DFT results

formula & symmetry & functional & r2SCAN gap without the coupling [eV] \\
\hline
Ca4CeN4 & C2/m & r2SCAN meta-GGA & 0.63 \\
monoclinic TiOS & P2$_1$/m, monoclinic & r2SCAN meta-GGA & 0.88 \\